First-principles data

## Au$_2$GeSb(11$\bar{2}$0) surface [R$\bar{3}$m, rhombohedral], 5.9 Å thick film
DFT (LDA) results
remark: doubtful: it includes the strain energy of another functional's geometry
specific surface energy: 0.84 J/m^2

## Zr$_5$VRu$_4$(101) surface [P4/mmm, tetragonal], 12.7 Å thick film
DFT-HSE06 results
remark: doubtful: it includes the strain energy of another functional's geometry
specific surface energy: 2.02 J/m^2

## BaCuSn(110) surface [C2/m, monoclinic], 8.3 Å thick film
SevenNet-0 (machine-learned potential) results
specific surface energy: 0.71 J/m^2

## Sc$_4$Co$_2$Cu(0001) surface [R$\bar{3}$m, rhombohedral], 14.1 Å thick film
SG4 results
remark: doubtful: it includes the strain energy of another functional's geometry
specific surface energy: 1.17 J/m^2

## MgTm(110) surface [Pm$\bar{3}$m, cubic], 5.4 Å thick film
DFT (LDA) results
remark: doubtful: it includes the strain energy of another functional's geometry
specific surface energy: 0.80 J/m^2

## Ta4Rh [I4/m], (110) surface, 15.1 Å film
HSE12+SOC results
remark: doubtful: it includes the strain energy of another functional's geometry
specific surface energy: 3.68 J/m^2

## TaFeRhZn(110) surface [F$\bar{4}$3m, cubic], 4.2 Å thick film
DFT-r2SCAN results
specific surface energy: 2.10 J/m^2

## PuRu(110) surface [Pm$\bar{3}$m, cubic], 7.0 Å thick film
WC results
remark: doubtful: it includes the strain energy of another functional's geometry
specific surface energy: 1.31 J/m^2

## Mg$_6$Sn$_5$Bi(001) surface [Immm, orthorhombic], 14.5 Å thick film
DFT-PBEsol results
specific surface energy: 0.58 J/m^2

## LaIrSbO(101) surface [P4/nmm, tetragonal], 7.6 Å thick film
DFT (LDA) results
remark: doubtful: it includes the strain energy of another functional's geometry
specific surface energy: 1.16 J/m^2

## NbIrIn(10$\bar{1}$0) surface [P$\bar{6}$2m, hexagonal], 6.7 Å thick film
DFT (LDA) results
remark: doubtful: it includes the strain energy of another functional's geometry
specific surface energy: 2.55 J/m^2

## Cu$_8$Al(100) surface [I4/mmm, tetragonal], 7.6 Å thick film
DFT-r2SCAN results
specific surface energy: 1.77 J/m^2